Within RPBE//rev-vdW-DF2, the reaction Al(CH3)2* + MoF6* → Al(CH3)2F* + MoF5* on Mo(110) (remark: an adsorbed state has a lower form, perhaps behind a barrier; only an estimate, as no saddle converged; the top lies below the separated reactants or products) is found to have an activation barrier from the separately adsorbed reactants of -0.02 eV.
Within scalar-relativistic r²SCAN, an isolated pair of neutral N and Sc atoms (lowest electronic state found, classical scattering by the repulsive part of the potential, by centre-of-mass energy) (remark: not checked against measurements) is found to have a momentum-transfer cross section (at 100 eV) of 1.97 Å².
An In atom (neighbours O at 2.09, 2.14, 2.15, 2.18 and 2.31 Å; nearest metal Ga at 3.06 Å; 2.05 Å from the defect) at an O vacancy (charge +1; the missing O was bonded to 2 In and 1 Zn; nearest metals In at 2.0 Å, In at 2.1 Å, Zn at 2.1 Å, Ga at 2.9 Å and Zn at 3.4 Å) in amorphous InGaZnO4 generated with a cooling rate of 3 K/ps was studied in r2SCAN meta-GGA (remark: not checked against measurements; a learned potential made the glass; this method's Ga and In couplings were 30 to 70% too small in two measured radicals; the isotropic part lacks core polarization; this form is never the stable one in HSE06), where its isotropic ¹¹⁵In hyperfine coupling equals 937 MHz, its principal ¹¹⁵In hyperfine value (smallest in size) equals 905 MHz, its principal ¹¹⁵In hyperfine value (middle in size) equals 911 MHz and its principal ¹¹⁵In hyperfine value (largest in size) equals 994 MHz.
The etch reaction HfF4(s) + CF3COOH(g) → HfF3(CF3COO)(g) + HF(g) of HfF4 bulk (C2/c) was studied in HSE06-D3(BJ)//r²SCAN+rVV10 (remark: only r2SCAN+rVV10 has a lab check's verdict), where its overall reaction energy per atom removed equals 2.64 eV.
Within rev-vdW-DF2, the reaction HiPr-amd* → iPr-amd* + H* on Ni/Si-terminated NiSi(111) (HiPr-amd: N,N'-diisopropylacetamidine, iPr-amd: N,N'-diisopropylacetamidinate) is found to have a N-H distance in the transition state (breaking bond) of 1.50 Å, a magnitude of the transition state's imaginary frequency (rigid slab) of 1184 cm-1, a net Bader charge on the adsorbate in the transition state of -1.76 e and a zero-point correction to the forward barrier of -0.21 eV.
Within optB88-vdW//rev-vdW-DF2, the reaction Ru(chd)(CO)2* → Ru(CO)2* + chd* on Ru(10-15) (chd: 1,3-cyclohexadiene) (remark: the same calculation in rev-vdW-DF2 missed its lab check; the barrier may be far too high, as the path may not begin at the reactant's lowest pose) is found to have an activation barrier from the adsorbed reactant of 0.99 eV.
Ta(NMe2)5 adsorbed on amorphous HfO2 with 6.7 OH per nm² (coverage 0.84 per nm², intact) was studied in rev-vdW-DF2//r²SCAN+rVV10 (remark: not checked against measurements; one small patch, and a learned potential made the glass; a bond of the surface opens), where its adsorption energy (negative if bound) equals -1.39 eV.
Within non-spin-polarized r²SCAN+rVV10//rev-vdW-DF2, the reaction CH3CCH* → CH3CC* + H* on NbSi2(10-12) (remark: the same calculation in rev-vdW-DF2 missed its lab check; these minima needn't be the lowest) is found to have a forward barrier from the local minimum just before the transition state of 0.956 eV and a reverse barrier from the local minimum just after the transition state of 0.490 eV.
An inhibitor layer of 2,2,6,6-tetramethyl-3,5-heptanedione (enol) (bound by Hthd + OH* → C11H19O2* + H2O) on non-crystalline SiO2 with 4.1 surface OH groups per square nanometer (1.45 nm² cell) was studied in HSE06-D3(BJ)//r²SCAN+rVV10 (remark: r2SCAN+rVV10 missed its lab check on layers' densities and losses; one patch of a glass that a learned potential made; the full layer is unfavourable at 200 °C and 100 Pa; the slab has a lower form), where its saturation coverage (until sites run out or further molecules gain over 0.6 eV less than the first) equals 1.4 molecules per nm².
Within PBEsol ΔSCF on r²SCAN+rVV10 geometries, a C atom (bonded to H and 2 C; the highest in binding energy of 3 such; one of 3 alike) of gaseous triphenylbismuth (BiPh3) (isolated molecule) (remark: its lab check passed, but lacked some of these elements) is found to have a core-level C 1s binding energy (from the vacuum level, calibrated to one measured line) of 289.99 eV and a core-level C 1s binding-energy shift (relative to C bonded to 4 H in gaseous CH4) of -0.85 eV.
Within PBEsol on r²SCAN geometries, Ga on In's site at the antiphase boundary on (110) in InAs (F-43m) (after sliding sideways from the ideal structure, charge 0) (remark: not checked against measurements; the reference site may not be converged) is found to have a segregation energy (on the site nearest the fault plane, negative if bound) of -0.041 eV.
Within r²SCAN+rVV10, V/N co-substituted polar orthorhombic Hf0.5Zr0.5O2, V at 12.5% of the cation sublattice and N at 6.25% of the anion sublattice (stress-free, one quasi-random Hf14Zr14V4O60N4 cell, uniform polarization reversal with oxygen crossing the cation planes, through Pbcm) is found to have a mean travel of the anions relative to the cations of 0.787 Å and an effective charge of an anion over its travel of -2.12 e.
Within one-shot HSE06 on r²SCAN+rVV10 orbitals and geometries, a free-standing (010) nanosheet of β-Ga2O3 (C2/m) containing 5 layers of cations (indexed on a 12.2 × 3.0 × 5.8 Å cell, bare) (remark: not checked against measurements; it may have no barrier to the lower form; only metastable; the k-mesh can miss a band edge) is found to have an electron affinity (from the bulk band edge, face with the higher vacuum level) of 5.18 eV and an electron affinity (from the bulk band edge, face with the lower vacuum level) of 4.41 eV.
Within B2GP-PLYP-D3(BJ)//ωB97X-D3(BJ), the gas-phase dissociative ionization e⁻ + C7F8 → C7F7 (SMILES F[C](F)c1c(F)c(F)c(F)c(F)c1F) + F⁺ + 2 e⁻ (parent molecule: octafluorotoluene) (remark: this method's mean absolute error is over its lab check's limit; spin-contaminated) is found to have a thermochemical threshold energy at 0 K of 22.49 eV.
Within optB88-vdW//rev-vdW-DF2, the reaction SiH2I* → SiH2* + I* on Si/Ti-terminated C54-TiSi2(131) (axes a < b < c) (remark: not checked against measurements) is found to have a reaction energy (each species adsorbed separately) of -0.72 eV.
Within DFT-LDA, In-substituted polar orthorhombic HfO2 with In on 6.25% of cation sites and 1.56% of the O sites vacant to compensate it ((001) film at 0% biaxial strain, one quasi-random Hf30In2O63 cell) (remark: not checked against measurements) is found to have a computed band gap (counting any defect levels) of 3.48 eV.
Within scalar-relativistic r²SCAN, an isolated As⁰–La⁰ atom pair (lowest electronic state found, spin-unrestricted) (remark: spin-contaminated, so the true ground state's may differ) is found to have a net number of unpaired spins (1.6 Å apart) of 0.00 and a net number of unpaired spins (1.8 Å apart) of 0.00.
a vdW bilayer with a WSe2 lower layer and a MoSSe upper layer (inner S, central Mo, outer Se) stacked AbA CaC (sites lettered from the bottom, anions in capitals, strained to a common lattice) was studied in r²SCAN+rVV10 (remark: not checked against measurements), where its energy relative to AbA BcB stacking equals 6.70 meV per unit cell, its interlayer spacing between the facing atomic planes equals 3.190 Å, its electrostatic potential step (vacuum above minus below) equals 670.0 mV, its interlayer shear mode of rigid layers equals 15.6 cm-1, its interlayer breathing mode of rigid layers equals 28.7 cm-1 and its electron transfer from the lower layer to the upper equals 1.94 ×10¹² cm⁻².
Within r²SCAN+rVV10, monoclinic ZrO2, space group P21/c, with Ge substituted on 12.5% of the cation sublattice (stress-free, one quasi-random Zr28Ge4O64 cell) (remark: the monoclinic phase is strongly distorted) is found to have a monoclinic angle of 96.8 degrees and a volume per cation site of 34.63 Å³.
A Ga atom (neighbours O at 1.82, 1.82 and 1.90 Å; H at 1.98 Å; nearest metal Ga at 2.73 Å; 1.61 Å from the defect) at an O vacancy holding one H (charge 0; as H on metal; the missing O was bonded to 3 Ga and 1 Zn; nearest metals Ga at 1.6 Å, Ga at 1.9 Å, Ga at 2.3 Å, Zn at 2.7 Å and Ga at 3.4 Å) in amorphous ternary oxide containing gallium and zinc in a mole ratio of 5 to 1 was studied in HSE06 on r²SCAN geometries (remark: a learned potential made the glass; this form is never the stable one in HSE06), where its net s spin on the atom (in its PAW sphere) equals 0.027 electrons, its net p spin on the atom (in its PAW sphere) equals 0.047 electrons and its net d spin on the atom (in its PAW sphere) equals 0.020 electrons.
Within r2SCAN meta-GGA, an In atom (bonded to 5 O; 2.63 Å from the defect) at interstitial H (charge -1; as a hydroxyl; nearest metals In at 2.6 Å, In at 2.7 Å, Zn at 2.8 Å, Ga at 2.8 Å and Zn at 3.2 Å) in a-InGaZnO (In:Ga:Zn = 2:1:1) (remark: not checked against measurements; a learned potential made the glass; it may ionize in a larger cell; metals trap two of the electrons, and in HSE06 such forms are almost never as stable as charge +1; without the cell's charged background, about 0.2 eV higher per unit of positive charge; with the core hole its sign may differ) is found to have an initial-state In 1s binding-energy shift (relative to its element's mean in the defect-free film) of 0.40 eV and an initial-state In 1s binding-energy shift (relative to the same atom without the defect) of 0.20 eV.
Within r²SCAN+rVV10, wurtzite AlN with Mg on 16.7% of the cation sites and Si on 16.7% of the cation sites ((0001) film at 0% biaxial strain, one quasi-random Al32Mg8Si8N48 cell) is found to have an effective coordination number of N of 3.7 and a mean bond length of N of 1.870 Å.
Within scalar-relativistic r²SCAN, an isolated Cl⁰–Ga⁰ atom pair (lowest electronic state found, head-on collision, by centre-of-mass energy) (remark: not checked against measurements) is found to have a distance of closest approach (at 1 eV) of 1.593 Å, a distance of closest approach (at 3 eV) of 1.536 Å, a distance of closest approach (at 10 eV) of 1.403 Å, a distance of closest approach (at 30 eV) of 1.210 Å, a distance of closest approach (at 100 eV) of 0.941 Å and a distance of closest approach (at 300 eV) of 0.710 Å.
Within rev-vdW-DF2, the conversion of Ta(CH3CH(CH2)CH3)F4* to TaF4* plus CH3CH(CH2)CH3* on the Al3Ta(110) slab terminated by aluminum (remark: this method missed its lab check; the barrier may be too low, as DFT didn't follow the whole path) is found to have an activation barrier from the adsorbed reactant of 0.50 eV.